Computed values

Compound & Symmetry & Case & Functional & Result \\
\hline
calcium iridium germanide (CaIrGe$_2$) & Immm, #71 & recoil-free γ-ray resonance absorption by iridium-193 & r²SCAN & δ$_{IS}$ (Ir, rel. to Ir metal) 0.28 mm/s \\
tantalum carbide (Ta$_3$C$_2$) & R-3m, #166 & - & r²SCAN & orbital-resolved DOS at E$_F$ for Ta 5d (eV⁻¹ per Ta atom) 0.32; orbital-resolved DOS at E$_F$ for C 2p (eV⁻¹ per C atom) 0.11 \\